Simulation summary

| Compound | Symmetry | Functional | m(Cr) [μ_B] |
|---|---|---|---|
| Ag2CrO2 | P-3m1 | r2SCAN+U | 2.37 |